Calculated properties

r2SCAN gives the (111) surface of Y12Co6Si in Im-3 a specific surface energy of 1.2 J/m2.
r2SCAN predicts that the (201) facet of Ti3VC4 in Cmmm has a specific surface energy of 1.6 J/m2.
r2SCAN gives the (120) facet of CuMg2GaS4 in Pmn2_1 a specific surface energy of 0.6 J/m2.
r2SCAN predicts that the (010) facet of Hf7IrO16 in P1 has a specific surface energy of 1.3 J/m2.
r2SCAN+D4 predicts that the (100) facet of NbSeS in Pnma has a specific surface energy of 0.1 J/m2.
r2SCAN predicts that the (20-1) surface of K4Nb2O7 in C2/m (remark: may be polar) has a specific surface energy of 0.5 J/m2.
r2SCAN predicts that the (201) surface of V6FeNi in Pm-3 has a specific surface energy of 3.0 J/m2.
r2SCAN predicts that the (10-1) facet of Ag16Cu8NiO4(PO4)7 in P1 (remark: perhaps lowered by a distortion) has a specific surface energy of 0.5 J/m2.
r2SCAN predicts that the (10-11) surface of Ti3Ir3Al2 in R3m has a specific surface energy of 2.2 J/m2.
r2SCAN+rVV10 predicts that the (112) facet of In2AlP3 in I-4m2 has a specific surface energy of 1.2 J/m2.
r2SCAN gives the (010) facet of InGa2AlO6 in C2/c a specific surface energy of 1.3 J/m2.
r2SCAN predicts that the (310) surface of Ca4CdO5 in I4/m has a specific surface energy of 0.8 J/m2.